Simulation summary

According to HSE06@PBE, a (001) slab of theta-Al2O3 (21.9 Å thick film) has an ionization potential (IP) of 7.93 eV.